DFT results

[PET-OMat-S (machine-learned potential)] CoMgO2 [R-3m]: arithmetic mean of the Voigt and Reuss shear moduli = 102.4 GPa, VRH Young's modulus = 248.7 GPa, C11 = 289.8 GPa, C12 = 78.26 GPa, C13 = 66.68 GPa, C33 = 301.2 GPa